DFT results

Within PBEsol, the (11-20) face of TlRuF6 (R-3m) (t_film = 3.9 Å) is found to have an E_vac − E_VBM of 7.45 eV.
The (11-20) face of Co3Fe (R-3m) (t_film = 6.2 Å) was studied in r2SCAN, where its surface energy σ equals 2.57 J m-2.
Within r2SCAN, the (11-20) surface of HgZn4Te5 (R3m) (8.7 Å film) is found to have a calculated VBM–CBM gap of 1.78 eV.
The (110) face of PtLa (Fm-3m) (t_film = 4.2 Å) was studied in PBEsol, where its surface energy σ equals 1.04 J m-2.
Within r2SCAN, oxygen-site phosphorus in ZnSrO2 (P3121) (site fraction 1/18) is found to have a unit cell dimension a of 5.695 angstrom, a unit-cell parameter c of 6.532 angstrom, a mean distance between the dopant and its 2 nearest neighbours of 2.316 angstrom and a volume change per atom of 2.055 %.
Tantalum-site palladium in Heusler AlCo2Ta (site fraction 1/8) was studied in SOGGA11, where its D(E) averaged from about 0.4 eV below to about 0.4 eV above EF equals 0.753 states/eV per atom, its spin polarization near the Fermi level equals 2.94 %, its total spin magnetic moment of the cell equals 10.12 μ_B and its maximum local spin moment equals 0.656 μ_B.
The (101) face of SnGaPt4 (P4/mmm) (t_film = 13.7 Å) was studied in HSE06 (remark: doubtful: it includes the strain energy of another functional's geometry), where its surface energy σ equals 1.21 J m-2.
MnFeGe (P-62m) was studied in PBEsol, where its unit cell dimension a equals 6.462 angstrom and its unit-cell parameter c equals 3.103 angstrom.
Within HLE17, a neutral Al-on-Ca antisite in Ca2PdAl3 (R-3m) (24-atom cell) is found to have a D(E) averaged from about 0.4 eV below to about 0.4 eV above EF of 0.492 states/eV per atom.
Within PET-OMat-S (machine-learned potential), the (010) surface of TiW (Cmme) (4.5 Å film) is found to have a surface energy σ of 2.29 J m-2.
Within r²SCAN+SOC, the (0001) face of Rh3Ru (P63/mmc) (t_film = 6.5 Å) is found to have a work function of 5.23 eV.
The (010) surface of In3AsS3 (Cm) (8.1 Å film) was studied in HSE06, where its calculated smallest valence-to-conduction band gap at the same k-point equals 2.365 eV.
In3Cs2 (I4/mmm) was studied in PBEsol, where its heat of formation equals -0.19 eV atom⁻¹.
A (100) surface slab of Pt2CoRh6 (thickness ≈ 11 Å, indices referred to the ordered cell, Cu substituted for the outermost Rh) was studied in HSE06, where its D(E) averaged from about 0.2 eV below to about 0.2 eV above EF equals 0.542 states/eV per atom, its spin polarization near the Fermi level equals 3.76 % and its maximum local spin moment equals 2.461 μ_B.
Ta substituting for Y (11-fold site) in Y6NiSb2 (P-62m) (1 in 18) was studied in r2SCAN (remark: doubtful), where its total spin magnetic moment of the cell equals 8.483 μ_B.
Within r²SCAN+D3(BJ), a neutral missing tantalum atom in Zn2RhTa (P4mm) (32-atom cell, chemical potentials of the pure elements) is found to have a formation energy E_f of 2.33 eV.
Within r2SCAN, Sn2Au2Sr (P21/m) (remark: doubtful) is found to have a D(E) averaged from about 0.2 eV below to about 0.2 eV above EF of 0.417 states/eV per atom.
Within rev-vdW-DF2, the (110) face of Tl2PdCl6 (Fm-3m) (t_film = 13.7 Å) (remark: doubtful: it includes the strain energy of another functional's geometry) is found to have a surface energy σ of 0.20 J m-2.
A neutral missing germanium atom (site 9 of 9) in ordered Sn0.375Ge0.5625Si0.0625 (Cm) (32-atom cell, chemical potentials of the pure elements) was studied in PBEsol (remark: doubtful: it relaxed to a cell whose proportions differ from the given one's by over 8%), where its formation energy E_f equals 1.32 eV.
Within PBEsol, Al5Ni2PtCo2 (P4mm) is found to have a D(E) averaged from about 0.4 eV below to about 0.4 eV above EF of 0.473 states/eV per atom.
The (11-20) surface of Li4ZnN2 (R-3m) (5.4 Å film) was studied in r2SCAN, where its calculated VBM–CBM gap equals 1.36 eV.
Within PBEsol, Zr3Ni (Cmcm) is found to have a V/N of 19.2 A^3/atom.
Within LDA, the (11-20) face of AgSrP (P63/mmc) (t_film = 8.7 Å) is found to have an E_vac − E_VBM of 3.55 eV.
The (100) face of Ag2BaSiSe2Te2 (C2) (t_film = 11.0 Å) was studied in vdW-DF-cx (remark: doubtful: the cells may differ in a second way, such as a distortion that only some of them made, so their differences needn't come from the stated change), where its calculated smallest valence-to-conduction band gap at the same k-point equals 1.464 eV.